Calculated properties

According to ωB97M-V//ωB97X-D3(BJ), the gas-phase ion-pair formation e⁻ + HfCl2(NH2) → HfCl(NH2)⁺ + Cl⁻ + e⁻ (remark: not checked against measurements) has an Eth (thermochemical, 0 K) of 8.55 eV.